First-principles data

Ga4NAs3 (space group Cmmm) by GGA-PBE → V/N 17.4 Å^3/atom
TaSiCSn (space group P3m1) by DFT-LDA → V/N 16.0 Å^3/atom